{"formula": "amorphous HfO2 with 6.7 OH per nm²", "case": "surface Hf atom (bonded to 6 O, and to N of the adsorbate; 1.4 Å below the adsorbate-free surface's top heavy atom) beside intact adsorbed HfCp(NMe2)3, coverage 0.84 per nm²", "xc": "r²SCAN on r²SCAN+rVV10 geometries", "remark": "one small patch, and a learned potential made the glass; at best metastable, as a reacted form is lower; a bond of the surface opens", "Bader charge of Hf (ground state) [e]": 2.65, "Bader charge of Hf (with the core hole, counting its charge) [e]": 2.77}